Simulation summary

We ran ωB97M-V//ωB97X-D3(BJ) on the loss of Cl⁻ from ZnHCl on gas-phase electron attachment to leave neutral ZnH (remark: not checked against measurements) and found that its Eth (thermochemical, 0 K) is 1.06 eV.
We ran B2GP-PLYP-D3(BJ)//ωB97X-D3(BJ) on the gas-phase dissociation Mo(iPrCp)H2 → Mo(iPrCp)H + H (remark: not checked against measurements; a ground state's spin is unsure) and found that its D_0 is 2.65 eV.
When a titanium–vacancy defect pair (Ti_Si–V_Si) in 4H-SiC (4H polytype, charge -2, spin 1, on the hexagonal site of Si and the quasi-cubic site of Si, about Cs symmetry, nucleus: C with 3 Si at 1.84 Å, 3.33 Å from the atom with the most spin) is calculated with PBEsol on HSE06 geometries, the carbon-13 contact hyperfine coupling is 45.5 MHz, the anisotropic ¹³C HFC A_aniso (A∥ = A_iso + 2A_aniso) is 20.7 MHz and the ∫(ρ↑ − ρ↓) dV over the atom's Voronoi cell is 0.481 electrons.
When P on N's site in wurtzite AlN [P63mc] (neutral, 1e20 defects/cm³, averaged over directions) is calculated with PBEsol (partly with r2SCAN force constants) + T-matrix and Boltzmann transport (remark: the same calculation in r2SCAN missed its lab check), the phonon heat conductivity at a temperature of 200 K is 253 W m⁻¹ K⁻¹, the phonon heat conductivity at a temperature of 400 K is 123 W m⁻¹ K⁻¹ and the phonon heat conductivity at a temperature of 600 K is 84.4 W m⁻¹ K⁻¹.
We ran HSE06 hybrid DFT on polar orthorhombic (Pca21) HfO2 with In on 3.12% of the cation sites and Ta on 3.12% of the cation sites (fully relaxed, single Hf30InTaO64 SQS) (remark: not checked against measurements) and found that its isotropic aggregate bulk modulus, (KV + KR)/2 is 215 GPa and its shear modulus G (VRH) is 116 GPa.
We ran scalar-relativistic ωB97M-V on an isolated neutral He–As atom pair (b = 0 trajectory on the lowest electronic state found, as a function of relative translational energy) (remark: not checked against measurements) and found that its classical turning point at 1000 eV is 0.2316 Å and its classical turning point at 3000 eV is 0.1319 Å.
When aqueous C4H14N3⁺ (singlet, protonated at amine N; ligand, in any protonation state: diethylenetriamine) is calculated with B3LYP-D4/C-PCM with no outer waters, the bond distance d(N–H) for the H with the most positive atomic charge is 1.034 Å and the zero-point energy correction is 523.0 kJ mol⁻¹.
When monoclinic (P21/c) HfO2 (clamped to the polar phase's (111) plane at +1% biaxial strain, in its own lowest orientation) is calculated with r2SCAN meta-GGA (remark: not checked against measurements), the smallest of the three pseudocubic lattice parameters is 4.923 Å, the median of the three pseudocubic lattice parameters is 5.085 Å and the largest pseudocubic lattice parameter is 5.290 Å.
When the reaction O-HfCl3* + H2O → O-HfCl2(OH)* + HCl (co-reactant's ligand exchange; following O-H* + HfCl4 → O-HfCl3* + HCl; the grafted Hf is bonded to one O and one OH of the surface) on α-cristobalite SiO2(101) surface with a single-silanol density of 4.9 nm⁻² (surface cell area 1.63 nm²) is calculated with rev-vdW-DF2//r2SCAN+rVV10 (remark: not checked against measurements), the precursor-state adsorption energy before reaction (negative = bound) is -0.92 eV, the E_rxn (separated products vs. separated reactants) is 0.23 eV, the overall reaction energy at the best site found, separated reactants to separated products is 0.19 eV, the reaction energy ΔE, separated reactants → adsorbed products (before desorption) is 0.03 eV and the energy required to desorb the gaseous product is 0.20 eV.
When the reaction NH* → H* + N* on Si-terminated PtSi(011) (axes b < a < c) is calculated with RPBE//rev-vdW-DF2 (remark: not checked against measurements; the surface itself rearranges), the reaction energy E_rxn, non-interacting separate adsorbates is 0.60 eV.
When Mg-doped antipolar orthorhombic Pbca Hf0.5Zr0.5O2 with 3.12% Mg on the cation sites and 1.56% charge-compensating O vacancies on the O sites (on a (001) polar-phase template at -3% epitaxial strain, in its own energetically favored orientation, one Zr16Hf15MgO63 quasirandom configuration) is calculated with r2SCAN+rVV10, the mean atomic charge of Mg from Bader analysis is 1.77 e, the mean atomic charge of Hf from Bader analysis is 2.72 e, the mean atomic charge of Zr from Bader analysis is 2.68 e and the mean atomic charge of O from Bader analysis is -1.36 e.
When nitrogen-site carbon in β-Si3N4 (N position 2c on the triad axis, defect charge -1, n_defect = 1 × 10²⁰ cm⁻³, carrier–phonon scattering omitted) is calculated with PBEsol (partly with r2SCAN force constants) + T-matrix and Boltzmann transport (remark: the same calculation in r2SCAN missed its lab check on dopants that give free carriers; the change in the bonds probably reaches beyond the atoms calculated; this method makes the pure crystal's conductivity far too high), the mean rate of pure mass-difference scattering of phonons by defects at 2 THz is 0.00077 ns⁻¹, the mean rate of pure mass-difference scattering of phonons by defects at 3 THz is 0.0047 ns⁻¹, the mean rate of pure mass-difference scattering of phonons by defects at 4 THz is 0.0097 ns⁻¹, the mean rate of pure mass-difference scattering of phonons by defects at 6 THz is 0.071 ns⁻¹, the mean rate of pure mass-difference scattering of phonons by defects at 8 THz is 0.39 ns⁻¹ and the mean rate of pure mass-difference scattering of phonons by defects at 12 THz is 3.9 ns⁻¹.
We ran HSE06 on r2SCAN+rVV10 geometries on Be-doped rocksalt Al0.75Sc0.25N with 6.25% cation substitution and charge-compensating vacancies on 2.08% of the nitrogen sites (fully relaxed, single Al33Sc12Be3N47 SQS) (remark: not checked against measurements) and found that its VBM position with the wurtzite VBM as zero, anion-aligned is 0.99 eV and its CBO with respect to the wurtzite phase (anion-aligned, positive if higher than in wurtzite) is 0.03 eV.
We ran RPBE ΔSCF on r2SCAN+rVV10 geometries on a surface Cu atom (bonded to H and 9 Cu, and to Ge of the adsorbate; 0.1 Å above the adsorbate-free surface's top heavy atom; one of 2 alike) beside intact adsorbed Ge2H6 on bare (111)-oriented copper surface (coverage = 1.14/nm2) (remark: its lab check passed, but had no case like this; partly dissociated, with a bond stretched by over 18%; at best metastable, as a reacted form is lower) and found that its binding energy Eb of the copper 2p3/2 level with respect to the Fermi energy after calibration to one experimental line is 933.17 eV and its ΔEB(Cu 2p3/2) relative to the substrate line is 0.36 eV.
We ran ωB97M(2)//PBE0-D3(BJ) on the gas-phase reaction SnH2(PMe3) → SnH2 + PMe3 (remark: not checked against measurements) and found that its bond dissociation enthalpy at 298 K is 115.7 kJ mol⁻¹.
When an extra Mo atom in amorphous SiOCN with 11% H (charge 0, mean over cells) is calculated with r2SCAN+rVV10 on r2SCAN geometries (remark: not checked against measurements; the glass is a bond-switching model; a lower path may be missing; an electronic state is unsure), the activation barrier for moving 10 Å from the ground-state site is 2.77 eV.